Within BEEF-vdW, WTaTiC3 in P-6 is found to have a D(E) averaged from about 0.2 eV below to about 0.2 eV above EF of 0.961 states/eV per atom.